Computed values

1. MgHgZn2S4 (space group No. 156), ordered P3m1 structure with 10% unlike-atom pairs: SevenNet-l3i5 (machine-learned potential) formation energy -0.77 eV per atom
2. GeSi5C5Sn (space group R3): PET-OMAD-S (machine-learned potential) formation energy 0.08 eV per atom
3. HgZn3S4 (space group No. 6), biaxially strained by +3% in the (010) plane, cell otherwise fixed: LDA computed band gap 0.66 eV
4. CoAl2O4 spinel: PBEsol (remark: not the ground state) lowest optical phonon at the zone centre (negative if imaginary) 195.4 cm⁻¹
5. CsPt2Se3 (space group No. 166): PBEsol volume 28.1 Å³ per atom
6. Ga3AlP4 (space group No. 156), +2% uniaxial deformation along [0001]: rSCAN hole mass (harmonic mean over directions) 0.296 m_e, energy relative to the unstrained cell 4.524 meV/atom, uniaxial stress, positive in tension 3.565 GPa
7. CsCl-type TlBr (space group No. 221), same cell size and shape as TlI: LDA mean electron effective mass 0.20 electron masses [expt.: unstrained TlBr (CsCl structure, Pm-3m): electron mass = 0.525 m_e (polaron mass, R point)]
8. CsInI2 (space group No. 164): MACE-MPA-0 (machine-learned potential) formation energy -1.11 eV per atom